[r2SCAN meta-GGA] monoclinic As3Mg2PSi2 (space group C2, no. 5): K0 = 69 GPa